Q: What does HSE06 (partly with r2SCAN force constants) + T-matrix and Boltzmann transport give for Au on Si's site in 3C-SiC (F-43m) (neutral, 3 unpaired electrons) (remark: the same calculation in r2SCAN missed its lab check; leaves out scattering by the defect's spin or reorientation; rough, as it's largely extrapolated to long waves; from a small supercell, whose images affect the defect strongly)?
A: The lattice thermal conductivity at 300 K (1e21 defects/cm³) is 43.9 W/(m K).